Computed values

tetragonal Hf-Mn-Rh compound Hf₄MnRh₃ (P4/mmm), +2.4% uniaxial strain along [110] | PBEsol | average volume per atom: 16.5 Å3/atom
CaPd6Bi (Amm2) | r2SCAN | average volume per atom: 17.1 Å3/atom
rhombohedral ordered Mg₀.₆Hg₀.₄Se₀.₂Te₀.₈ (R3m), +2% biaxial strain in the (0001) plane | HSE06 | average volume per atom: 33.7 Å3/atom
hexagonal Pt-Au compound PtAu₅ (P6̄2m), -1% uniaxial strain along [1-100] | EAM (force field) | average volume per atom: 17.4 Å3/atom